Relaxed structures from a DFT study of an O vacancy near the interface of amorphous SiO2 on β-Ga2O3(-201)

They can include metastable forms and reference structures, such as a clean host or a free molecule. Learned potentials proposed many of the starting structures, and made any amorphous part.

A reaction's end (Ga60HO155Si33, charge +1), relaxed in HSE06:
249
Lattice="10.5862 0 0 0.3246 10.5813 0 0 0 27.0751" pbc="T T T"
Ga 4.094 6.847 0.298
Ga 7.986 0.618 0.361
Ga 10.251 2.919 0.656
Ga 1.745 4.786 0.695
O 9.765 1.14 0.842
O 3.495 5.189 0.853
O 5.807 7.198 0.914
O 8.037 9.425 0.901
O 1.413 3.052 1.126
O 8.963 6.56 1.054
O 2.062 0.341 1.213
Ga 6.368 8.862 1.313
O 10.752 8.908 1.267
O 6.934 1.661 1.41
O 3.03 8.015 1.385
O 4.103 2.407 1.493
O 6.278 4.504 1.478
O 5.129 10.132 1.534
O 9.061 3.884 1.596
O 0.825 5.996 1.705
Ga 4.542 4.115 2.222
Ga 0.136 0.103 2.271
Ga 5.308 1.239 2.33
Ga 7.426 3.257 2.297
Ga 6.563 6.133 2.341
Ga 9.023 8.486 2.273
Ga 2.461 2.121 2.411
Ga 1.478 7.567 2.423
Ga 3.51 9.632 2.407
Ga 9.68 5.489 2.54
O 7.183 8.034 2.976
O 0.768 1.548 3.31
O 1.693 9.331 3.33
O 9.511 10.081 3.261
O 2.96 3.706 3.41
O 5.062 5.708 3.402
O 10.02 7.311 3.423
O 3.459 0.766 3.461
O 5.77 2.898 3.46
O 7.942 5.358 3.459
O 6.345 0.135 3.647
O 8.513 2.308 3.667
O 4.511 8.568 3.687
O 10.697 4.41 3.758
O 2.298 6.565 3.809
Ga 8.018 0.631 4.157
Ga 10.212 2.707 4.197
Ga 1.826 4.845 4.242
Ga 6.171 9.078 4.243
Ga 4.025 6.902 4.267
Ga 1.54 9.427 5.217
Ga 3.398 0.953 5.298
Ga 5.581 3.099 5.262
Ga 7.768 5.234 5.291
Ga 9.933 7.327 5.283
O 5.075 1.43 5.875
O 7.266 3.571 5.877
O 9.445 5.67 5.916
O 1.013 7.792 5.877
O 3.202 9.861 5.858
O 0.058 0.038 6.025
O 7.887 0.725 6.044
O 6.584 6.416 6.05
O 8.732 8.512 6.016
O 2.253 2.154 6.098
O 10.085 2.817 6.079
O 4.429 4.267 6.098
O 1.665 4.938 6.118
O 3.843 7.049 6.119
O 6.014 9.177 6.075
Ga 9.392 10.049 7.014
Ga 6.084 0.379 7.095
Ga 0.693 1.569 7.072
Ga 8.293 2.467 7.062
Ga 2.884 3.686 7.118
Ga 10.498 4.566 7.113
Ga 5.04 5.806 7.094
Ga 2.065 6.689 7.099
Ga 7.194 7.935 7.083
Ga 4.222 8.819 7.114
O 9.487 1.219 8.088
O 3.26 5.44 8.132
O 5.448 7.573 8.097
O 2.671 8.225 8.122
O 7.605 9.697 8.064
O 4.85 10.374 8.11
O 6.763 1.888 8.16
O 1.089 3.335 8.162
O 8.938 3.96 8.164
O 0.507 6.116 8.156
O 1.681 0.512 8.345
O 6.071 4.746 8.34
O 8.219 6.855 8.345
O 10.378 8.989 8.298
O 3.902 2.636 8.394
Ga 7.761 5.16 8.871
Ga 9.912 7.315 8.858
Ga 1.495 9.413 8.861
Ga 3.37 0.96 8.963
Ga 5.589 3.075 8.956
Ga 9.364 1.332 9.914
Ga 5.276 7.691 9.939
Ga 7.398 9.871 9.886
Ga 0.959 3.438 10.023
Ga 3.12 5.552 9.977
O 4.806 6.009 10.503
O 6.986 8.156 10.467
O 9.105 10.262 10.485
O 0.406 1.796 10.603
O 2.621 3.911 10.629
O 4.203 8.945 10.665
O 1.285 9.427 10.712
O 5.97 0.401 10.796
O 3.138 1.157 10.783
O 5.615 3.269 10.82
O 7.662 5.22 10.77
O 2.001 6.804 10.757
O 9.741 7.392 10.763
O 10.365 4.632 10.891
O 8.342 2.34 11.19
Ga 7.926 6.984 11.58
Ga 0.494 6.207 11.694
Ga 2.707 8.407 11.677
Ga 10.189 9.188 11.67
Ga 5.709 4.93 11.823
Ga 1.503 0.709 11.902
Ga 8.798 4.118 11.886
Ga 4.686 10.479 11.944
Ga 6.413 1.885 11.966
Ga 3.529 2.815 12.01
O 10.389 0.186 12.661
O 6.37 6.492 12.651
O 2.964 10.005 12.675
O 4.749 1.606 12.769
Ga 9.138 1.457 12.87
O 1.925 2.315 12.929
O 4.181 4.44 12.85
O 8.956 5.988 12.938
O 0.572 7.856 12.868
O 1.412 5.177 13.004
O 3.613 7.307 12.96
Ga 7.7 9.494 12.977
O 6.952 3.672 13.15
O 5.841 9.377 13.104
O 7.493 0.784 13.191
O 9.69 3.149 13.299
Ga 3.082 5.71 13.602
Ga 5.322 7.708 13.609
Ga 0.849 3.554 13.726
Si 8.524 6.384 14.482
Si 0.575 7.834 14.503
O 7.487 7.67 14.669
Si 6.984 3.763 14.807
O 1.734 6.83 15.035
O 0.869 9.328 14.974
O 9.857 7.067 15.117
O 7.899 5.075 15.181
O 4.868 7.286 15.316
O 0.773 4.19 15.438
O 7.626 2.423 15.452
O 5.519 3.932 15.505
O 9.272 0.337 15.639
H 7.289 7.927 15.598
O 3.184 5.135 15.666
Si 1.551 5.475 15.961
Si 0.495 10.398 16.124
O 1.176 1.08 16.327
Si 8.104 1.201 16.386
O 3.24 2.766 16.437
Si 4.203 4.053 16.419
Si 4.852 8.018 16.712
O 3.916 9.35 16.817
O 6.862 0.302 16.912
O 6.424 8.448 17.039
Si 2.149 1.953 17.317
O 0.993 5.94 17.371
O 0.505 9.493 17.447
O 8.889 1.718 17.682
O 4.525 4.544 17.931
O 4.291 7.102 17.929
Si 6.774 9.731 17.995
O 3.09 1.016 18.212
O 8.079 4.125 18.175
O 1.314 2.883 18.345
Si 3.823 10.059 18.287
O 9.165 6.387 18.679
Si 4.9 5.888 18.797
O 6.499 6.129 18.798
Si 0.198 6.238 18.757
O 5.378 9.997 18.813
Si 8.43 2.707 18.853
Si 0.995 9.165 18.952
O 8.008 9.445 19.001
Si 7.915 5.443 19.101
O 2.587 9.408 19.124
O 0.765 7.619 19.318
O 7.062 2.172 19.541
Si 0.617 3.399 19.727
O 0.555 5.01 19.715
O 9.704 2.802 19.834
O 10.548 10.059 19.833
O 4.317 5.901 20.301
Si 9 9.755 20.264
O 7.91 4.954 20.637
Si 6.929 1.533 21.036
O 8.082 0.419 21.075
O 1.387 3.02 21.065
O 5.476 0.865 21.258
O 9.096 8.53 21.311
O 3.306 10.27 21.716
Si 4.391 5.578 21.913
Si 7.297 4.332 22.011
O 7.321 2.713 22.06
O 5.734 4.708 22.127
Si 4.129 0.8 22.156
O 3.542 2.283 22.167
Si 2.337 3.322 22.332
O 3.028 4.78 22.293
O 0.873 8.789 22.538
Si 9.816 8.644 22.769
Si 2.155 9.774 22.815
O 4.508 6.852 22.907
O 8.253 4.905 23.168
O 1.194 0.587 23.286
O 9.267 9.995 23.493
O 9.31 7.332 23.569
O 4.553 0.492 23.681
O 1.477 3.094 23.711
O 3.052 9.182 24.014
Si 8.256 6.21 24.125
O 6.721 6.631 24.237
Si 0.923 1.72 24.379
Si 5.209 7.164 24.37
O 5.51 8.745 24.644
Si 4.393 9.879 24.636
O 9.929 1.599 24.716
Si 8.992 0.251 24.876
O 7.679 0.744 25.642
O 8.702 5.801 25.605
O 4.277 6.661 25.574
O 1.665 1.423 25.802
O 9.913 9.717 25.911
O 4.069 10.46 26.114
O 10.798 7.242 26.309
O 1.788 9.376 26.328
Si 2.248 0.167 26.657
O 10.693 4.651 26.723
Si 0.354 8.792 26.692
Si 9.769 6.054 26.765
